compound; symmetry; functional; remark; mean density of states in a window of roughly ±0.2 eV centred on EF [states/eV per atom]
Sr2Au6In; Fm-3m; MS1; doubtful; 0.237
cubic wolfram (W); Pm-3n, No. 223; HSE06; -; 0.216